First-principles data

hybrid DFT (HSE06) predicts that Hf on the Zr site neighboring N on the O site (Hf_Zr–N_O) in monoclinic zirconium oxide (charge +2, spin 1/2, on the O site with 3 Zr at a mean 2.09 Å, about C1 symmetry, nucleus: N with 1 O at 1.38 Å, 1 Zr at 2.16 Å and 1 Hf at 2.24 Å, part of the defect and with the most spin) has a nitrogen-14 hyperfine interaction tensor eigenvalue closest to zero of -5.62 MHz, a principal component of A(¹⁴N) with the second-largest magnitude of -8.37 MHz, a ¹⁴N HFC tensor principal value of greatest magnitude of 113 MHz and a core-polarization correction to the ¹⁴N Fermi-contact hyperfine coupling of -39.9 MHz.